{"formula": "gaseous HfH(NMe2)", "case": "name: (dimethylamido)hydridohafnium", "xc": "ωB97M-V//ωB97X-D3(BJ)", "remark": "the spin-orbit correction may lower a closed shell slightly too much", "spin multiplicity of the lowest electronic state": 1}
{"formula": "Al3Lu", "sg": "Pm-3m", "case": "Al on Lu's site", "xc": "LAK + defect scattering theory", "remark": "not checked against measurements", "residual resistivity per atomic percent in the dilute limit [μΩ cm per at.%]": 10.4}
{"formula": "In2O3 in the amorphous phase", "case": "O atom (of a hydroxyl; neighbours In at 2.19 Å (which has 5 O), In at 2.24 Å (7 O), In at 2.28 Å (6 O); H at 1.004 Å; 1.0 Å from the defect) at interstitial H (charge -1; as a hydroxyl; nearest metals In at 2.4 Å, In at 2.5 Å, In at 2.6 Å, In at 2.8 Å and In at 3.1 Å)", "xc": "r2SCAN ΔSCF", "remark": "a learned potential made the glass; the structure isn't a minimum in HSE06; metals trap two of the electrons, and in HSE06 such forms are almost never as stable as charge +1; includes a lasting rearrangement of the glass; without the cell's charged background, about 0.2 eV higher per unit of positive charge", "XPS chemical shift ΔE_b of the O 1s level relative to its mean in the defect-free film [eV]": 1.25}
{"formula": "Ti6/Mo(110)", "case": "unreacted adsorbed state", "xc": "DFT-PBEsol", "remark": "the same calculation in r2SCAN+rVV10 missed its lab check", "energy of the heaped or upright form less the flat-lying form [eV]": 1.88}
{"formula": "clean (0001) surface of cobalt", "case": "reaction Ru(tmm)(CO)3 → C7H5O3Ru* + H* (by C-H scission; Ru(tmm)(CO)3 = tricarbonyl(trimethylenemethane)ruthenium) at a full inhibitor layer of acetylacetone (enol) (bound by Hacac → C5H7O2* + ½ H2; 2.7 per nm²), less one molecule per cell,, 1.47 nm² periodic slab, gas held at 10 Pa", "xc": "transition-state theory on r2SCAN+rVV10", "remark": "not checked against measurements; an unconfirmed saddle; assumes that the H is carried off; no path to this product was searched; the inhibitors move aside, over an unknown barrier; with estimated vibrations", "lg(r_net / s⁻¹) per site, competing pathways excluded, T = 150 °C": 4.2, "lg(r_net / s⁻¹) per site, competing pathways excluded, T = 250 °C": 4.2, "lg(r_net / s⁻¹) per site, competing pathways excluded, T = 350 °C": 4.1}
{"formula": "Rh-substituting S at the [001] symmetric tilt Σ5 (310) grain boundary in CsCl-type RhAl", "case": "Γ = 1/0.84 atoms/nm²", "xc": "DFT-r2SCAN", "remark": "not checked against measurements", "change in Griffith work of interfacial separation per solute atom (Rice-Wang, negative if embrittling), solute at the energetically preferred site on either fracture surface [eV]": -2.91, "change in ideal work of separation per area, solute in its most stable free-surface site on either side [J m⁻²]": -0.55, "ΔE_seg,surf vs substitutional site in bulk RhAl, most stable site on either fracture surface, negative if bound [eV]": -5.12}
{"formula": "disordered RuO2 layer on Ru(0001), with 3.8 OH per nm² (a model of ruthenium's native oxide)", "case": "reaction Hacac → acac* + H* (by O-H scission; Hacac = acetylacetone (enol)), 1.57 nm² cell", "xc": "r2SCAN+rVV10", "remark": "one patch of a glass that a learned potential made", "final-state (FS) bond length of the new H–O bond [Å]": 1.02}
{"formula": "amorphous InGaZnO4 (cooled at 3 K/ps)", "case": "O atom (bonded to 1 In, 1 Ga and 1 Zn at 1.83 to 2.12 Å), defect-free, quenched sample 2", "xc": "r2SCAN with semicore states", "remark": "such values missed their lab check; a learned potential made the glass", "C_Q (e²qQ/h) of ¹⁷O [MHz]": 3.50}